Simulation summary

Compound  Space group  Method  Remark  Energy of mixing from Ti3Ni2Al and Ti3Ag2Al in the P4/mmm structure [meV/atom]
AgAl2Ni3Ti6  I4mm  hybrid DFT (HSE06)  doubtful: it includes the strain energy of another functional's geometry  65.94